DFT results

With r2SCAN, we obtain for CsKPdPo2 [Pmmn] a net spin moment of 0.00 μB/atom.

Calculations on Tl2Ba2Se3 [R-3m] with r2SCAN+rVV10 yield an atomic volume of 35.1 Å³/atom.

With r2SCAN+rVV10, we obtain for Ag5PTe4 [Cmc21] a ΔEf of 0.01 eV per atom.

With r2SCAN, we obtain for TaMoC [P3m1] (spin-unpolarized) a modulus of rigidity of 158 GPa and a Young's modulus E of 398 GPa.

Calculations on Ca2H(BH4)3 [Cm] with HSE06 yield a calculated band-gap energy of 5.35 eV.

Calculations on MoOBr3 (molybdenum(V) oxybromide) [P42nm] with r2SCAN+rVV10 yield an atomic volume of 25.3 Å³/atom.

With r2SCAN+D4, we obtain for Si(CN)Cl3 [R3m] a density ρ of 1.66 g cm⁻³ and a decomposition energy ΔEd (compound minus competing phases) of 340 meV per atom.

With r2SCAN, we obtain for Mn8FeGe [P4/nmm] an atomic volume of 13.8 Å³/atom.

With r2SCAN+U, we obtain for PdVF7 [P-1] a net spin moment of 0.00 μB/atom.

Calculations on NbOBrF2 [Pc] with r2SCAN+rVV10 yield an atomic volume of 18.9 Å³/atom.

With r2SCAN+rVV10, we obtain for ordered In0.5Al0.5Cl2 [Pnna] a net spin moment of 0.00 μB/atom.

Calculations on Gd2Ru6Zn11 [R-3m] with r2SCAN yield a density ρ of 9.14 g cm⁻³, a decomposition energy ΔEd (compound minus competing phases) of 22 meV per atom, a cohesive energy per atom of 3.47 eV per atom and a DOS(EF) of 0.63 per eV per atom.

Experimentally, TlInSe2 (tetragonal, I4/mcm) has a density of 7.18 g/cm³ (single crystal, 293 K). Calculations on TlInSe2 [Cmc21] with rev-vdW-DF2 yield a density ρ of 6.27 g cm⁻³.

Calculations on SrMnGa2Ge [P4/nmm] with r2SCAN yield an atomic volume of 20.7 Å³/atom.

With r2SCAN, we obtain for Na4HgCd2Al [P-4m2] (spin-unpolarized) a density ρ of 4.93 g cm⁻³, a cohesive energy per atom of 1.40 eV per atom and a DOS(EF) of 0.34 per eV per atom.

With r2SCAN, we obtain for TiFe2P2 [Pnma] a modulus of rigidity of 130 GPa and a Young's modulus E of 325 GPa.

With PBE, we obtain for MnFeAs [Pnma] a density ρ of 7.91 g cm⁻³, a decomposition energy ΔEd (compound minus competing phases) of 30 meV per atom, a cohesive energy per atom of 4.08 eV per atom and a DOS(EF) of 0.69 per eV per atom.

With PBE, we obtain for La5Tl2PbN [I4/mcm] a net spin moment of 0.00 μB/atom.

With r2SCAN+rVV10, we obtain for PbSnSeS [Pmn21] a calculated band-gap energy of 1.03 eV.

With r2SCAN+rVV10, we obtain for RbLuMg3Se5 [P63mc] a density ρ of 4.42 g cm⁻³, a decomposition energy ΔEd (compound minus competing phases) of 36 meV per atom and a cohesive energy per atom of 4.07 eV per atom.

With r2SCAN, we obtain for Co4NiPd [P-6] an atomic volume of 11.4 Å³/atom.

Calculations on MgMn6P4 [P-6m2] with PBE yield an atomic volume of 12.3 Å³/atom.

Measurements on AgReO4 (I41/a) find a formation enthalpy of -176 kcal/mol (298 K). Calculations on scheelite-type silver(I) perrhenate with PBE yield a ΔEf of -1.29 eV per atom.

With r2SCAN+rVV10, we obtain for Tl2Pt3SeS3 [P-1] an atomic volume of 21.7 Å³/atom.

Calculations on CuMnF4 [P21/c] with PBE+U yield a ΔEf of -2.41 eV per atom.

With r2SCAN+rVV10, we obtain for TiGeSi [Cmcm] a ΔEf of -0.51 eV per atom.

With r2SCAN, we obtain for Fe2As2O7 [P1] a net spin moment of 0.00 μB/atom.

Calculations on Li4ScCoSn2 [R3m] with r2SCAN yield a modulus of rigidity of 38 GPa and a Young's modulus E of 89 GPa.

Calculations on URhB [P63/mmc] with PBE yield a density ρ of 12.76 g cm⁻³, a decomposition energy ΔEd (compound minus competing phases) of 317 meV per atom, a cohesive energy per atom of 6.36 eV per atom and a DOS(EF) of 0.97 per eV per atom.

Measurements on MnF2 (P42/mnm) find a density of 3.98 g/cm³ (given as specific gravity). With r2SCAN+U, we obtain for MnF2 (manganese difluoride) [P-1] a density ρ of 3.87 g cm⁻³.

Calculations on VF3 (vanadium trifluoride) [Fd-3m] with r2SCAN+U+rVV10 yield an energetic preference for ferromagnetism over the lowest-lying alternative ordering of 7.8 meV per magnetic atom.

With r2SCAN, we obtain for LaRuSn [C2/m] a ΔEf of -0.63 eV per atom.